Simulation summary

formula  space group  functional  remark  mixing enthalpy with respect to Cm Y2GeSiO7 and Cm Sc2GeSiO7 [meV/atom]
YScGeSiO7  P1  optB86b-vdW  doubtful: it includes the strain energy of another functional's geometry  -6.238